When Zr4Al2CN (P-31m) is calculated with PET-OMat-S (machine-learned potential), the energy of formation is -0.93 eV per atom.
We ran PET-OMat-S (machine-learned potential) on the iron niobium telluride FeNbTe₄ (P2/m, #10) (remark: doubtful: it includes the strain energy of another functional's geometry) and found that its energy of formation is -0.20 eV per atom.
When Pb₃STe₂ (Cmmm, #65) is calculated with GGA-PBEsol, the energy of formation is -0.37 eV per atom.
We ran DFT-LDA on AgMoP₂Se₆ (C2, #5) and found that its energy of formation is -0.06 eV per atom.